DFT results

La8RhGe5 [I-4] (partner: Mg(0001), face: (1 0 1)) was studied in DFT-PBEsol, where its PBEsol-calculated adhesion work with the magnesium (0001) surface equals 1.41 J/m^2.